Computed values

1. LiMg3Pt2 (Pn-3m): r²SCAN+rVV10 solar absorptance of a flat surface 33 %, mean absorption cross section per unit volume of a small sphere in water at wavelengths from 400 to 700 nm 22.3 μm² per μm³